{"formula": "P-31m SrSb2O6(10-11) contacted by Pm-3m SrMg(110)", "xc": "r²SCAN+rVV10 with HSE06 band edges", "remark": "this method failed a lab check: a barrier's change between two metals on one substrate", "electron barrier height [eV]": 0.35, "hole barrier height [eV]": 4.50}
{"formula": "AlAs/AlP grown on In0.1875Al0.8125P(001)", "xc": "HSE06 with spin–orbit coupling", "CBM of AlP relative to AlAs [eV]": -0.257, "VBM of AlAs relative to AlP [eV]": 0.555, "computed Eg(AlAs) [eV]": 1.799, "computed Eg(AlP) [eV]": 2.097}